DFT results

Q: What does HSE06 give for N substituting for As adjacent to Sn substituting for Ga in GaAs (gallium arsenide) (charge 0, spin 1/2, about C3v symmetry, nucleus: Ga with 4 As at 2.46 Å, 10.39 Å from the atom with the most spin, mean of 3 alike)?
A: The ∫(ρ↑ − ρ↓) dV over the atom's Voronoi cell is 0.006 electrons, the integrated s spin density inside the atomic PAW sphere is 0.002 electrons and the PAW-sphere p spin population of the atom is 0.003 electrons.

Task: estimate the HSE06 result for a substitutional Au dopant adjacent to an interstitial Cr atom in Si (silicon) (charge 0, spin 3/2, about C3v symmetry, nucleus: Au with 4 Si at 2.32 to 2.50 Å and 1 Cr at 2.61 Å, part of the defect, 2.61 Å from the atom with the most spin) (remark: may be spin-contaminated; sensitive to the k-mesh).
Answer: ∫(ρ↑ − ρ↓) dV over the atom's Voronoi cell -0.221 electrons, integrated s spin density inside the atomic PAW sphere 0.006 electrons, PAW-sphere p spin population of the atom -0.111 electrons and d contribution to the site's PAW-sphere spin magnetisation -0.036 electrons

Task: estimate the r2SCAN on HSE06 geometries result for Ca substituting for Hf adjacent to Ti substituting for Hf in monoclinic hafnium oxide (P2_1/c) (charge -1, spin 1/2, about C1 symmetry, nucleus: Hf with 7 O at 1.98 to 2.30 Å, 2.18 Å from the atom with the most spin) (remark: this charge is never the stable one).
Answer: ∫(ρ↑ − ρ↓) dV over the atom's Voronoi cell -0.013 electrons

Q: What does DD-PBE0 on HSE06 geometries give for Cl substituting for O adjacent to Sr substituting for Zr in monoclinic zirconia (charge -2, spin 1/2, on the O site with 3 Zr at a mean 2.09 Å, about C1 symmetry, nucleus: Cl with 2 Zr at 2.45 to 2.49 Å, 2 O at 2.60 to 2.68 Å and 1 Sr at 2.74 Å, part of the defect, 2.49 Å from the atom with the most spin)?
A: The ∫(ρ↑ − ρ↓) dV over the atom's Voronoi cell is 0.013 electrons.

Q: What does PBEsol on HSE06 geometries give for a Ga-site vacancy adjacent to an interstitial H atom in GaP (gallium phosphide) (charge -1, spin 1/2, about Cs symmetry, nucleus: P with 4 Ga at 2.36 to 2.38 Å, 3.82 Å from the atom with the most spin, mean of 2 alike)?
A: The ∫(ρ↑ − ρ↓) dV over the atom's Voronoi cell is 0.043 electrons.

Q: What does HSE06 give for Sc on Al's site next to a vacancy of Al in wurtzite AlN (P63mc) (charge 0, spin 3/2, about Cs symmetry, nucleus: Sc with 4 N at 2.00 to 2.11 Å, part of the defect, 4.44 Å from the atom with the most spin)?
A: The ∫(ρ↑ − ρ↓) dV over the atom's Voronoi cell is -0.007 electrons, the integrated s spin density inside the atomic PAW sphere is -0.001 electrons and the d contribution to the site's PAW-sphere spin magnetisation is -0.006 electrons.

Task: estimate the DD-PBE0 on HSE06 geometries result for Ga substituting for Sn adjacent to Ta substituting for Sn in rutile tin dioxide (P4_2/mnm) (charge +1, spin 1/2, about Cs symmetry, nucleus: Sn with 6 O at 2.05 to 2.09 Å, 4.73 Å from the atom with the most spin, mean of 2 alike).
Answer: ∫(ρ↑ − ρ↓) dV over the atom's Voronoi cell 0.000 electrons

Task: estimate the r2SCAN on HSE06 geometries result for Zn substituting for La in hexagonal lanthanum oxide (charge +1, spin 1, about Cs symmetry, nucleus: La with 7 O at 2.34 to 2.80 Å, 2.76 Å from the atom with the most spin, mean of 2 alike) (remark: a lower, rearranged state exists).
Answer: ∫(ρ↑ − ρ↓) dV over the atom's Voronoi cell -0.005 electrons